zinc-blende ZnS(110), with one H2S for each top Zn, a third of them split into SH and H, C atom (in C6H18HfN3; bonded to 3 H and N; one of 6 alike) of the adsorbed product of the step S-H* + Hf(NMe2)4 → S-Hf(NMe2)3* + HNMe2, adsorbed at an areal density of 0.82/nm² by HSE06 ΔSCF on r2SCAN+rVV10 geometries (remark: not checked against measurements; the surface is metastable, as it has a lower form; the product may have lower forms) → shift of the carbon 1s binding energy from that of carbon bonded to 3 H and one N in tetrakis(dimethylamino)hafnium vapour -0.78 eV
TiN(111) slab capped by a complete O plane in place of the next N plane, with one O–H bond per three capping O atoms, C atom (in C2H7N, which has no bond to the surface; bonded to 3 H and N; one of 2 alike) of reacted Sn(NMe2)4 (split into C6H20N3Sn (with H2 from the slab, with no bond to the surface) and C2H7N (with H from the slab, with no bond to the surface)), adsorbed at an areal density of 1.08/nm² by RPBE ΔSCF on r2SCAN+rVV10 geometries (remark: not checked against measurements; an idealized termination; other products may be lower; the hole is probably overscreened in this small cell) → C 1s core-level shift (CLS) from C bonded to 3 H and one N in the isolated Sn(NMe2)4 molecule, aligned to the vacuum level by adding the adsorbate-free slab's work function -1.32 eV
Co(0001) (clean surface), C atom (bonded to 3 H and Si; one of 2 alike) of intact adsorbed SiMe2(NMe2)2, adsorbed at an areal density of 1.19/nm² by r2SCAN ΔSCF on r2SCAN+rVV10 geometries (remark: not checked against measurements; the hole is probably overscreened in this small cell) → EB(C 1s) + Φ(adsorbate-free surface) − EB(C 1s, C bonded to 3 H and Si in SiMe2(NMe2)2 gas) 0.10 eV, final-state (screening) part of the C 1s shift (relative to C bonded to 3 H and Si in gaseous SiMe2(NMe2)2, after adding the adsorbate-free surface's work function) -1.98 eV
a-InGaZnO4 (6.9 OH/nm²), C atom (in C4H10Al; bonded to 2 H, C and Al; C-C 1.53 Å, C-Al 1.97 Å) of reacted AlEt3 (split into C4H10Al (on O) and C2H5 (on Ga)), adsorbed at an areal density of 0.86/nm² by HSE06 ΔSCF on r2SCAN+rVV10 geometries (remark: not checked against measurements; one small patch, and a learned potential made the glass; the surface is metastable, as it has a lower form; other products may be lower) → C 1s BE shift from C bound to 2 H, C and Al in gas-phase TEAl -0.98 eV
hydroxylated monoclinic HfO2(-111), with 2.3 terminal OH and 2.3 bridging OH per nm², C atom (bonded to 3 H and Si; one of 3 alike) of intact adsorbed SiMe3(NMe2), coverage 0.76 per nm² by PBEsol ΔSCF on r2SCAN+rVV10 geometries (remark: not checked against measurements) → ΔBE(C 1s) vs. C bonded to 3 H and 1 Si in Me3SiNMe2(g) -0.20 eV
dried amorphous SiO2 substrate with exposed, strained silicon sites and 1.4 × 10¹⁴ free OH groups per cm², C atom (bonded to 3 H and N; one of 3 alike) of intact adsorbed NMe3, adsorbed at an areal density of 0.69/nm² by HSE06 ΔSCF on r2SCAN+rVV10 geometries (remark: not checked against measurements; one small patch, and a learned potential made the glass; the surface is metastable, as it has a lower form) → core-level C 1s binding-energy shift (relative to C bonded to 3 H and N in gaseous NMe3) 1.13 eV
0.25 ML O(fcc)/Ir(111)-(2×2), C atom (bonded to 3 H and S) of intact adsorbed MeSH, adsorbed at an areal density of 0.98/nm² by RPBE ΔSCF on r2SCAN+rVV10 geometries (remark: not checked against measurements) → core-level C 1s binding-energy shift (relative to C bonded to 3 H and S in gaseous MeSH, after adding the adsorbate-free surface's work function) -1.28 eV
Rh(111) (clean surface), C atom (bonded to H and 2 O) of intact adsorbed HCOOH, adsorbed at an areal density of 1.01/nm² by r2SCAN ΔSCF on r2SCAN+rVV10 geometries (remark: not checked against measurements; at best metastable, as a reacted form is lower) → work-function-corrected C 1s binding-energy shift (φ of the adsorbate-free surface added) relative to C coordinated by H and 2 O in the free HCOOH molecule -3.07 eV, initial-state part of the C 1s shift (relative to C bonded to H and 2 O in gaseous HCOOH, after adding the adsorbate-free surface's work function) 1.34 eV, final-state (screening) part of the C 1s shift (relative to C bonded to H and 2 O in gaseous HCOOH, after adding the adsorbate-free surface's work function) -4.41 eV
a-Al2O3 (7.2 F/nm²), C atom (bonded to 3 H and Si; one of 3 alike) of intact adsorbed SiMe3(NMe2), adsorbed at an areal density of 0.90/nm² by PBEsol ΔSCF on r2SCAN+rVV10 geometries (remark: not checked against measurements; one small patch, and a learned potential made the glass; the surface is metastable, as it has a lower form; a bond of the surface opens) → ΔBE(C 1s) vs. C bonded to 3 H and 1 Si in Me3SiNMe2(g) 0.88 eV
pristine NiSi(010) in the Pnma setting with b as the smallest lattice parameter, C atom (bonded to H and 2 C, and to Si of the surface) of intact adsorbed MgCp2, adsorbed at an areal density of 0.89/nm² by PBEsol ΔSCF on r2SCAN+rVV10 geometries (remark: not checked against measurements; the thin slab distorts; the surface is metastable, as it has a lower form; partly dissociated, with a bond stretched by over 18%; at best metastable, as a reacted form is lower) → core-level C 1s binding-energy shift (relative to C bonded to H, 2 C and Mg in gaseous MgCp2, after adding the adsorbate-free surface's work function) -0.90 eV
Mo(110) (clean surface), C atom (bonded to 2 H, C and Ru; one of 2 alike) of intact adsorbed tricarbonyl(2,3-dimethylbutadiene)ruthenium, adsorbed at an areal density of 0.89/nm² by PBEsol ΔSCF on r2SCAN+rVV10 geometries (remark: not checked against measurements; at best metastable, as a reacted form is lower) → core-level C 1s binding-energy shift (relative to C bonded to 2 H, C and Ru in gaseous Ru(dmbd)(CO)3, after adding the adsorbate-free surface's work function) -1.40 eV
W(110) (clean surface), C atom (in C3H9Si; bonded to 3 H and Si, and to W of the surface; one of 2 alike) of reacted SiMe3Cl (split into C3H9Si (on W) and Cl (on W)), adsorbed at an areal density of 0.88/nm² by RPBE ΔSCF on r2SCAN+rVV10 geometries (remark: not checked against measurements; other products may be lower) → vacuum-referenced C 1s binding-energy shift (work function of the adsorbate-free surface added) vs. C bonded to 3 H and Si in gas-phase trimethylsilyl chloride -1.50 eV
clean GaAs(110), C atom (in C2H5; bonded to 2 H and C, and to Ga of the surface) of reacted ZnEt2 (split into C2H5Zn (on As) and C2H5 (on Ga)), adsorbed at an areal density of 0.74/nm² by r2SCAN ΔSCF on r2SCAN+rVV10 geometries (remark: not checked against measurements; other products may be lower) → core-level C 1s binding-energy shift (relative to C bonded to 2 H, C and Zn in gaseous ZnEt2) -1.34 eV, initial-state part of the C 1s shift (relative to C bonded to 2 H, C and Zn in gaseous ZnEt2) 0.59 eV, final-state (screening) part of the C 1s shift (relative to C bonded to 2 H, C and Zn in gaseous ZnEt2) -1.93 eV
clean RuAl(110), C atom (bonded to 2 H, C and Al, and to Ru of the surface; C-C 1.53 Å, C-Al 2.01 Å, C-surface Ru 2.52 Å) of intact adsorbed AlEt3, adsorbed at an areal density of 1.00/nm² by RPBE ΔSCF on r2SCAN+rVV10 geometries (remark: not checked against measurements) → core-level C 1s binding-energy shift (relative to C bonded to 2 H, C and Al in gaseous AlEt3, after adding the adsorbate-free surface's work function) -1.29 eV
AlN(10-10) with one NH2 adsorbed at each top-layer Al site and one H at each top-layer N site, C atom (in C2H7AlN; bonded to 2 H, C and Al) of the adsorbed product of the step N-AlEt2* + NH3 → N-AlEt(NH2)* + C2H6 (earlier: AlEt3 monomer binds at N-H and loses Et as C2H6), adsorbed at an areal density of 1.08/nm² by HSE06 ΔSCF on r2SCAN+rVV10 geometries (remark: not checked against measurements; the product may have lower forms) → C 1s BE shift from C bound to 2 H, C and Al in gas-phase TEAl -1.50 eV
clean Si-Co-Si trilayer-terminated CoSi2(111), C atom (bonded to 2 H, O and C) of intact adsorbed EtOH, adsorbed at an areal density of 0.91/nm² by PBEsol ΔSCF on r2SCAN+rVV10 geometries (remark: not checked against measurements) → core-level C 1s binding-energy shift (relative to C bonded to 2 H, O and C in gaseous EtOH, after adding the adsorbate-free surface's work function) -0.40 eV
bare (100)-oriented silicon surface with asymmetric dimers in a primitive (2×2) pattern, C atom (bonded to 3 H and Si; one of 3 alike) of intact adsorbed SiHMe3, adsorbed at an areal density of 0.85/nm² by r2SCAN ΔSCF on r2SCAN+rVV10 geometries (remark: not checked against measurements) → core-level C 1s binding-energy shift (relative to C bonded to 3 H and Si in gaseous SiHMe3) -0.38 eV, initial-state part of the C 1s shift (relative to C bonded to 3 H and Si in gaseous SiHMe3) 1.34 eV, final-state (screening) part of the C 1s shift (relative to C bonded to 3 H and Si in gaseous SiHMe3) -1.72 eV
Ru(0001), with a full layer of H in fcc hollows, C atom (in CHF2; bonded to H and 2 F, and to Ru of the surface) of reacted CF2 (turned into CHF2 (with H from the slab, on Ru)), coverage 0.99 per nm² by r2SCAN ΔSCF on r2SCAN+rVV10 geometries (remark: not checked against measurements; other products may be lower) → EB(C 1s) + Φ(adsorbate-free surface) − EB(C 1s of C bonded to 2 F in gas-phase CF2) -6.09 eV, C 1s BE shift due to initial-state effects, relative to C with bonds to 2 F in CF2 vapor, with the adsorbate-free surface's WF added -1.22 eV, relaxation contribution to the C 1s chemical shift relative to C bonded to 2 F in the free CF2 molecule, after addition of the adsorbate-free substrate's work function -4.87 eV
bare (0001)-oriented β-Si3N4 surface, C atom (in C3H8N; bonded to 2 H, N and C) of the adsorbed product of the step Hf(NEtMe)4 → Hf(NEtMe)3* + NEtMe*, adsorbed at an areal density of 0.67/nm² by r2SCAN ΔSCF on r2SCAN+rVV10 geometries (remark: not checked against measurements; the surface is metastable, as it has a lower form; the product may have lower forms) → shift in C 1s core binding energy relative to carbon attached to 2 H, N and another C in Hf(NMeEt)4 gas 0.02 eV, initial-state part of the C 1s shift (relative to C bonded to 2 H, N and C in gaseous Hf(NEtMe)4) 1.11 eV, final-state (screening) part of the C 1s shift (relative to C bonded to 2 H, N and C in gaseous Hf(NEtMe)4) -1.09 eV
bare MgO(100), C atom (in C2H6N; bonded to 3 H and N; one of 2 alike) of the adsorbed product of the step SiMe3(NMe2) → SiMe3* + NMe2*, coverage 0.71 per nm² by PBEsol ΔSCF on r2SCAN+rVV10 geometries (remark: not checked against measurements; the product may have lower forms) → ΔBE(C 1s) vs. C bonded to 3 H and 1 N in Me3SiNMe2(g) -2.19 eV
hydroxylated wurtzite ZnO(0001) with a bridging OH density of 5.6 × 10¹⁴ cm⁻², C atom (in C2H5Zn; bonded to 3 H and C) of the adsorbed product of the step O-H* + ZnEt2 → O-ZnEt* + C2H6, adsorbed at an areal density of 0.92/nm² by PBEsol ΔSCF on r2SCAN+rVV10 geometries (remark: not checked against measurements; the slab has an unscreened polarization field; the product may have lower forms) → core-level C 1s binding-energy shift (relative to C bonded to 3 H and C in gaseous ZnEt2) -2.23 eV
4H-SiC with SiO2 films on its polar faces (model 2), C atom (bonded to 1 C at 1.69 Å and 4 Si at 1.78 to 1.88 Å; 1.7 Å from the defect's centre; 1.7 Å into the 4H-SiC from the interface at the Si face (0001) of 4H-SiC) at a C dangling bond (backed by three Si, a C adatom over a second-layer C) (charge +1; at the interface at the Si face (0001) of 4H-SiC) in a stack by PBEsol ΔSCF on HSE06 geometries (remark: atoms' shifts narrowly missed their lab check; one small model of the interface) → C 1s core-level shift (CLS) referenced to the average binding energy inside the 4H-SiC with the defect absent 0.87 eV, initial-state part of ΔEB(C 1s) w.r.t. the mean EB of interior sites in 4H-SiC with the defect absent 0.77 eV, screening term in ΔEB(C 1s), with the mean line inside the defect-free 4H-SiC taken as zero 0.10 eV
hydroxylated anatase TiO2 (001) facet with 4.7 singly coordinated OH groups per nm², C atom (in C9H21O3Ti; bonded to 3 H and C; one of 6 alike) of the adsorbed product of the step O-H* + Ti(OiPr)4 → O-Ti(OiPr)3* + iPrOH, adsorbed at an areal density of 0.78/nm² by PBEsol ΔSCF on r2SCAN+rVV10 geometries (remark: not checked against measurements; the real surface's full reconstruction is left out; the product may have lower forms) → core-level C 1s binding-energy shift (relative to C bonded to 3 H and C in gaseous Ti(OiPr)4) -0.50 eV
4H-SiC [P63mc, No. 186], (H_i + C_i) complex, 4H polytype, charge -1, on the C site with 4 Si at 1.88 to 1.90 Å, atom: C with 1 H at 1.09 Å, 1 C at 1.47 Å and 2 Si at 1.72 to 1.84 Å, part of the defect by HSE06 ΔSCF on r2SCAN geometries (remark: such values missed their lab check; it made C-H's shift too negative) → C 1s binding energy minus its site-averaged value in the defect-free lattice -1.16 eV